CuPr₂Si [P2₁/m] by r2SCAN => bulk modulus B 61 GPa
MoNb₂Ti₃ [P2₁/m] by r2SCAN => bulk modulus B 152 GPa
K₃LaO₉Te₂ [P6₃/mmc] by r2SCAN => bulk modulus B 90 GPa
CaPRh [P2₁3] by r2SCAN => bulk modulus B 101 GPa